Computed values

SnBi₂PbO₆ (R3), (101̄0)-plane biaxial strain: +2%
functional: LDA
lattice constant c: 14.96 Å
ρ: 9.117 g/cm^3
average nearest-neighbor distance: 2.153 Å
shortest bond length from Sn to its first coordination sphere: 2.053 Å
distance from tin to the furthest atom in its first coordination sphere: 2.143 Å
relative change in the (101̄0) interplanar spacing: -2.522 %

BiMg₂ (I4/mmm)
functional: PBE+D3(BJ)+SOC
remark: doubtful: it includes the strain energy of another functional's geometry
formation energy per atom: -0.04 eV/atom

Sc₂PCl₃ (P4/mmm), ε = +3% along [110], all other strain components zero
functional: PBEsol
N(E) within ~0.2 eV of E_F: 0.327 states/eV per atom
strain energy per atom: 6.915 meV per atom
uniaxial stress (tension positive): 3.450 GPa

MoSe₂ (molybdenum diselenide), isolated sheet
functional: Stillinger-Weber (force field)
remark: without LO-TO splitting
highest optical phonon frequency at Γ: 403 cm-1

Lu2ScZn9 (P-3m1)
functional: PET-OMAD-S (machine-learned potential)
minimum optical phonon frequency ω_min at the Γ point (imaginary modes negative): 42.76 cm-1

ZnNdSbO (P4/nmm), +1.5% (001) biaxial strain, out-of-plane dimension fixed
functional: LDA
magnetic moment: 0.78 μB/atom

SbAlPAs (P3m1)
functional: r2SCAN
formation energy per atom: -0.16 eV/atom

Tl-1201 (TlCuBa₂O₅), (001)-plane biaxial strain: +2%
functional: PBE
relative change in the (001) interplanar spacing: -1.990 %

Ca4PBiO (I4mm), -0.5% biaxial strain in the (100) plane
functional: PBE
lattice constant c: 16.26 Å
ρ: 4.016 g/cm^3
average nearest-neighbor distance: 2.593 Å
shortest bond length from P to its first coordination sphere: 2.881 Å
distance from phosphorus to the furthest atom in its first coordination sphere: 3.709 Å
relative change in the (100) interplanar spacing: 0.261 %

Ga₃Mn₅ (P6₃/mcm)
functional: PET-OMat-S (machine-learned potential)
bulk modulus: 76 GPa

MoTiN₂ (P6̄m2), uniaxial strain ∥ [0001]: +0.5%
functional: PBE
volume: 10.0 Å³ per atom

HfTiO₄ (hafnium titanate) (Pc), ε = +1.5% along [001], all other strain components zero
functional: r2SCAN
directionally averaged hole effective mass (harmonic mean): 1.210 m_e
strain energy per atom: 2.718 meV per atom
uniaxial stress (tension positive): 5.881 GPa